Calculated properties

crystal; space group; method; mixing energy relative to LaHCl2 and LaFCl2 in the R3m structure [meV atom⁻¹]
La3HF2Cl6; Cm; BLYP+D3; -0.587